We ran r2SCAN+rVV10 on melt-quenched amorphous Ti₁₈.₅Al₁₇.₈O₆₃.₇ (remark: a learned potential made the glass) and found that its density ρ is 3.668 g/cc, its elastic modulus (E) is 148 GPa, its average cation CN is 5.26, its mean bond length is 1.893 angstrom and its ΔE_form is -3.26 eV/atom. When melt-quenched amorphous Si₂₀.₂Mg₁₄.₄Al₄.₃O₆₁.₂ is calculated with r2SCAN (remark: a learned potential made the glass), the dielectric constant κ (static) is 6.38. We ran r2SCAN+rVV10 on melt-quenched amorphous Si–B–Ca–O–N (23.5 at.% Si, 8.5 at.% B, 8.5 at.% Ca, 42.3 at.% O and 17.3 at.% N) (remark: a learned potential made the glass) and found that its density ρ is 2.636 g/cc, its elastic modulus (E) is 91.7 GPa, its average cation CN is 4.25, its mean bond length is 1.862 angstrom and its ΔE_form is -2.40 eV/atom. We ran r2SCAN+rVV10 on melt-quenched amorphous Hf₂₆.₈Mg₄.₆Al₂.₁Si₁.₈O₆₄.₈ (remark: a learned potential made the glass) and found that its density ρ is 8.245 g/cc, its elastic modulus (E) is 140 GPa, its average cation CN is 5.94, its mean bond length is 2.065 angstrom and its ΔE_form is -3.58 eV/atom. We ran r2SCAN with HSE06's shift on melt-quenched amorphous Hf₁₂.₉Zr₁₂.₆Al₉.₄O₆₅.₁ (remark: a learned potential made the glass) and found that its theoretical Tauc bandgap E_g is 5.40 eV and its index of refraction (n) for 633 nm light is 2.031. When melt-quenched amorphous Ta₁₈.₄Hf₉.₅Sc₂.₈O₆₉.₃ is calculated with r2SCAN (remark: a learned potential made the glass), the dielectric constant κ (static) is 16.4. When melt-quenched amorphous Si₂₆.₅B₅.₈Li₄O₆₃.₇ is calculated with r2SCAN (remark: a learned potential made the glass), the dielectric constant κ (static) is 4.20. When melt-quenched amorphous In₁₅.₁Sn₉.₇Ge₆.₅Si₄.₇O₆₄.₂ is calculated with r2SCAN with HSE06's shift (remark: a learned potential made the glass), the theoretical Tauc bandgap E_g is 2.76 eV and the index of refraction (n) for 633 nm light is 1.956. When melt-quenched amorphous SiTeSe (atomic ratio Si:Te:Se = 37:40:23) is calculated with r2SCAN with HSE06's shift (remark: a learned potential made the glass; this method failed a lab check: Tauc gap, between like materials), the theoretical Tauc bandgap E_g is 1.49 eV. We ran HSE06 on melt-quenched amorphous Si₂₄.₆Al₈.₄La₂.₁O₆₄.₉ (remark: a learned potential made the glass) and found that its theoretical band gap including tail states is 5.84 eV. We ran r2SCAN on melt-quenched amorphous GaGeSe (atomic ratio Ga:Ge:Se = 30:8:62) (remark: a learned potential made the glass) and found that its dielectric constant κ (static) is 10.9. When melt-quenched amorphous GeTeSeS (atomic ratio Ge:Te:Se:S = 16:38:28:18) is calculated with r2SCAN+rVV10 (remark: a learned potential made the glass), the density ρ is 4.541 g/cc, the elastic modulus (E) is 16.7 GPa, the average CN is 2.40, the mean bond length is 2.485 angstrom and the ΔE_form is -0.0613 eV/atom. When melt-quenched amorphous Si₂₁.₈Al₈.₉Ba₆.₃O₆₃.₁ is calculated with r2SCAN+rVV10 (remark: a learned potential made the glass), the density ρ is 3.075 g/cc, the elastic modulus (E) is 68.4 GPa, the average cation CN is 4.67, the mean bond length is 2.007 angstrom and the ΔE_form is -3.12 eV/atom. When melt-quenched amorphous GeTeSe (atomic ratio Ge:Te:Se = 27:34:39) is calculated with r2SCAN with HSE06's shift (remark: a learned potential made the glass), the index of refraction (n) for 1550 nm light is 3.218. When amorphous Si58C19H16O7 at 2.292 g/cm³ is calculated with r2SCAN+rVV10 (remark: a learned potential made the glass), the elastic modulus (E) is 118 GPa, the mean bond length is 2.083 angstrom, the ΔE_form is -0.126 eV/atom and the pressure P is -2.0 GPa. We ran r2SCAN on melt-quenched amorphous Al–Si–O–N (32.4 at.% Al, 8.1 at.% Si, 48.8 at.% O and 10.7 at.% N) (remark: a learned potential made the glass) and found that its dielectric constant κ (static) is 8.68. We ran r2SCAN with HSE06's shift on melt-quenched amorphous AsTeS (atomic ratio As:Te:S = 5:78:17) (remark: a learned potential made the glass) and found that its index of refraction (n) for 1550 nm light is 4.662. When melt-quenched amorphous AsSbTeSe (atomic ratio As:Sb:Te:Se = 6:21:32.1:40.9) is calculated with r2SCAN+D3 (remark: a learned potential made the glass), the energy of formation per atom is -0.0418 eV/atom. When melt-quenched amorphous Si₉Te₂₄.₃O₆₆.₇ is calculated with r2SCAN (remark: a learned potential made the glass), the dielectric constant κ (static) is 15.0. We ran r2SCAN+rVV10 on melt-quenched amorphous Hf₂₂.₆Zr₆.₅Lu₅.₁O₆₅.₈ (remark: a learned potential made the glass) and found that its density ρ is 8.724 g/cc, its elastic modulus (E) is 144 GPa, its average cation CN is 6.48, its mean bond length is 2.134 angstrom and its ΔE_form is -3.72 eV/atom. We ran r2SCAN on melt-quenched amorphous Hf–Al–O–N (20.2 at.% Hf, 17.2 at.% Al, 55.8 at.% O and 6.9 at.% N) (remark: a learned potential made the glass) and found that its dielectric constant κ (static) is 14.4. When melt-quenched amorphous Ta₁₄.₄Nb₁₂.₇Si₁.₇O₇₁.₂ is calculated with r2SCAN+rVV10 (remark: a learned potential made the glass), the density ρ is 5.643 g/cc, the elastic modulus (E) is 77.3 GPa, the average cation CN is 5.43, the mean bond length is 1.935 angstrom and the ΔE_form is -2.93 eV/atom. We ran r2SCAN on melt-quenched amorphous Zr–Al–Hf–O–N (23.2 at.% Zr, 8.3 at.% Al, 4.7 at.% Hf, 54.9 at.% O and 8.9 at.% N) (remark: a learned potential made the glass) and found that its dielectric constant κ (static) is 23.0. When melt-quenched amorphous Sn₂₂.₆Ga₅Zn₅Hf₃.₂O₆₄.₂ is calculated with r2SCAN+rVV10 (remark: a learned potential made the glass), the density ρ is 6.682 g/cc, the elastic modulus (E) is 128 GPa, the average cation CN is 5.61, the mean bond length is 2.046 angstrom and the ΔE_form is -1.96 eV/atom. We ran r2SCAN on melt-quenched amorphous GeSeS (atomic ratio Ge:Se:S = 33:44:23) (remark: a learned potential made the glass) and found that its dielectric constant κ (static) is 7.61. When melt-quenched amorphous GeSiTeSe (atomic ratio Ge:Si:Te:Se = 33:14:39.2:13.8) is calculated with r2SCAN+D3 (remark: a learned potential made the glass), the energy of formation per atom is -0.00903 eV/atom. We ran r2SCAN on melt-quenched amorphous Al₂₅.₃Mg₁₈.₃O₅₆.₃ (remark: a learned potential made the glass) and found that its dielectric constant κ (static) is 9.42. When melt-quenched amorphous Al₂₀.₈Ta₁₂La₂.₅O₆₄.₈ is calculated with r2SCAN (remark: a learned potential made the glass), the dielectric constant κ (static) is 11.4. We ran r2SCAN+rVV10 on melt-quenched amorphous Ta₁₃.₇W₇.₄Ge₄.₉Ti₂.₆O₇₁.₄ (remark: a learned potential made the glass) and found that its density ρ is 6.006 g/cc, its elastic modulus (E) is 59.4 GPa, its average cation CN is 5.20, its mean bond length is 1.899 angstrom and its ΔE_form is -2.59 eV/atom. We ran r2SCAN+rVV10 on melt-quenched amorphous Si₂₃.₃Ca₁₀.₉B₃.₄O₆₂.₅ (remark: a learned potential made the glass) and found that its density ρ is 2.561 g/cc, its elastic modulus (E) is 65.0 GPa, its average cation CN is 4.55, its mean bond length is 1.913 angstrom and its ΔE_form is -3.06 eV/atom. When a-Te-Sb-Si (32 at.% Sb and 13 at.% Si, balance Te) is calculated with r2SCAN with HSE06's shift (remark: a learned potential made the glass; this method failed a lab check: Tauc gap, between like materials), the theoretical Tauc bandgap E_g is 0.850 eV. We ran r2SCAN with HSE06's shift on melt-quenched amorphous Si–Al–Zr–O–N (22.7 at.% Si, 9.6 at.% Al, 7.6 at.% Zr, 30.7 at.% O and 29.5 at.% N) (remark: a learned potential made the glass) and found that its theoretical Tauc bandgap E_g is 3.74 eV and its index of refraction (n) for 633 nm light is 1.969.